Computed values

| Compound | Symmetry | System | Method | Remark | γ$_{surf}$ [J/m2] |
|---|---|---|---|---|---|
| rhombohedral Cd$_4$S$_4$TeZn | R3m | (11$\bar{2}$0) slab, 8.3 Å film | PET-OMAD-S+D3(BJ) (machine-learned potential) | - | 0.51 |
| orthorhombic S$_2$SnSr | Pmn2$_1$ | (100) slab, 6.2 Å film | r²SCAN | doubtful: it includes the strain energy of another functional's geometry | 0.80 |
| monoclinic F$_4$IrO$_2$Rb$_2$ | C2/m | (110) slab, 20.7 Å film | HSE06 | - | 0.18 |
| Ca2Ir2Ga | Immm | (100) surface, 4.0 Å film | TM | doubtful: it includes the strain energy of another functional's geometry | 1.39 |
| tetragonal Ni$_4$Rh | I4/m | (110) slab, 11.9 Å film | SevenNet-0 (machine-learned potential) | - | 2.25 |
| BaAgZn2 | R3m | (11-20) surface, 6.7 Å film | LDA | doubtful: it includes the strain energy of another functional's geometry | 0.75 |
| Mg2Y3Sc | P4/mmm | (101) surface, 3.5 Å film | HSE06 | doubtful: it includes the strain energy of another functional's geometry | 1.14 |
| CuBSSe | Cc | (010) surface, 7.2 Å film | PBEsol | - | 0.43 |
| CsZnInP2 | C2/m | (100) surface, 13.3 Å film | LDA | doubtful: it includes the strain energy of another functional's geometry | 0.52 |
| monoclinic S$_2$Y | C2/m | (010) slab, 6.4 Å film | HISS+SOC | doubtful: it includes the strain energy of another functional's geometry | 0.80 |
| tetragonal Cu$_3$Rh | I4/mmm | (100) slab, 7.3 Å film | r²SCAN+SOC | - | 1.95 |
| monoclinic Ge$_2$PtZr$_2$ | C2/m | (001) slab, 17.4 Å film | PBEsol | - | 1.90 |